DFT results

Compound  System  Method  Remark  ¹⁷O QCC (C_Q) [MHz]  η (EFG)
amorphous In-Ga-Zn oxide (In:Ga:Zn = 1:2:1)  O atom (bonded to 2 Ga and 1 Zn at 1.82 to 2.00 Å), defect-free, quenched sample 4  r²SCAN  such values missed their lab check; a learned potential made the glass  5.22  0.70
amorphous In-Ga-Zn oxide (In:Ga:Zn = 2:1:3)  O atom (neighbours Zn at 2.01 Å (which has 4 O), Zn at 2.04 Å (5 O), In at 2.12 Å (5 O), In at 2.15 Å (5 O); 2.12 Å from the defect) at an O vacancy (charge +2; the missing O was bonded to 1 In, 1 Ga and 2 Zn; nearest metals Zn at 1.8 Å, In at 2.1 Å, Zn at 2.5 Å, Ga at 2.7 Å and Zn at 3.1 Å)  LAK on r²SCAN geometries  such values missed their lab check; a learned potential made the glass; includes a lasting rearrangement of the glass  3.36  0.54